Computed values

When non-crystalline Hf0.73Ti0.15Si0.12O2 is calculated with r²SCAN (remark: a learned potential made the glass), the static k value is 15.6.
When melt-quenched amorphous ZrAlOx (Zr:Al = 68:32) is calculated with r²SCAN (remark: a learned potential made the glass), the static k value is 18.8.
We ran r²SCAN on non-crystalline In0.73Sn0.16Zn0.11O1.53 (remark: a learned potential made the glass) and found that its static k value is 15.9.
We ran r²SCAN on amorphous Hf58Ti25Si10Ta7 oxide (remark: a learned potential made the glass) and found that its static k value is 19.3.
When non-crystalline Pb0.48Hf0.2Ge0.17Te0.15O1.52 is calculated with r²SCAN (remark: a learned potential made the glass), the static k value is 18.2.
When non-crystalline B0.55Si0.45O1.725 is calculated with r²SCAN (remark: a learned potential made the glass), the static k value is 3.58.
We ran r²SCAN on non-crystalline Y0.66Nb0.28Ti0.06O1.81 (remark: a learned potential made the glass) and found that its static k value is 21.2.
We ran r²SCAN on non-crystalline As23Ge28Se49 (remark: a learned potential made the glass) and found that its static k value is 11.0.
We ran r²SCAN on non-crystalline Hf0.68Zr0.23Al0.09O1.955 (remark: a learned potential made the glass) and found that its static k value is 18.5.
When non-crystalline As20Ge9Se40Te31 is calculated with r²SCAN (remark: a learned potential made the glass), the static k value is 15.5.
When amorphous Al95La5 oxynitride with 50% N is calculated with r²SCAN (remark: a learned potential made the glass), the static k value is 10.8.
When amorphous Sb42Ge13Te34Se11 is calculated with r²SCAN (remark: a learned potential made the glass), the static k value is 42.4.
When non-crystalline In0.65Ge0.22Zn0.13O1.545 is calculated with r²SCAN (remark: a learned potential made the glass), the static k value is 13.9.
We ran r²SCAN on non-crystalline Se52Si48 (remark: a learned potential made the glass) and found that its static k value is 7.90.
We ran r²SCAN on non-crystalline Ge29S71 (remark: a learned potential made the glass) and found that its static k value is 5.58.
When non-crystalline Ge30Si38Te32 is calculated with r²SCAN (remark: a learned potential made the glass), the static k value is 19.0.
We ran r²SCAN on non-crystalline Ti0.75Si0.25O2 (remark: a learned potential made the glass) and found that its static k value is 18.2.
When non-crystalline Zn0.4B0.39Si0.21O1.405 is calculated with r²SCAN (remark: a learned potential made the glass), the static k value is 6.46.
We ran r²SCAN on non-crystalline Sn0.35Zn0.27Al0.25Ga0.13O1.54 (remark: a learned potential made the glass) and found that its static k value is 14.0.
When non-crystalline Ge17S53Te30 is calculated with r²SCAN (remark: a learned potential made the glass), the static k value is 11.9.
We ran r²SCAN on non-crystalline Hf0.51Al0.23Sc0.18Zr0.08O1.795 (remark: a learned potential made the glass) and found that its static k value is 16.9.
We ran r²SCAN on amorphous Si50La21B19P10 oxide (remark: a learned potential made the glass) and found that its static k value is 6.69.
We ran r²SCAN on non-crystalline Zn0.6Sn0.23In0.17O1.32 (remark: a learned potential made the glass) and found that its static k value is 15.1.
When melt-quenched amorphous SiPBLaOx (Si:P:B:La = 75:10:9:6) is calculated with r²SCAN (remark: a learned potential made the glass), the static k value is 4.59.
We ran r²SCAN on non-crystalline Si0.4Al0.31Hf0.29O1.845 (remark: a learned potential made the glass) and found that its static k value is 8.44.
When non-crystalline Sn0.6Ga0.35In0.05O1.8 is calculated with r²SCAN (remark: a learned potential made the glass), the static k value is 14.3.
We ran r²SCAN on amorphous Sb20As17Se63 (remark: a learned potential made the glass) and found that its static k value is 18.0.
We ran r²SCAN on amorphous Zr59Ta34Hf7 oxide (remark: a learned potential made the glass) and found that its static k value is 22.0.
We ran r²SCAN on amorphous As27Ge13Se52S8 (remark: a learned potential made the glass) and found that its static k value is 9.49.
We ran r²SCAN on non-crystalline SiCaBOxNy (Si:Ca:B = 82:13:5, O:N = 44:56) (remark: a learned potential made the glass) and found that its static k value is 7.87.
We ran r²SCAN on non-crystalline Hf0.8Nb0.2O2.1 (remark: a learned potential made the glass) and found that its static k value is 20.3.
We ran r²SCAN on non-crystalline Se91Si9 (remark: a learned potential made the glass) and found that its static k value is 8.14.